Simulation summary

In$_{4}$Cd$_{3}$ in R$\bar{3}$m, #166 (under 3 GPa) was studied in PBEsol, where its mean atomic volume equals 22.7 Å3/atom.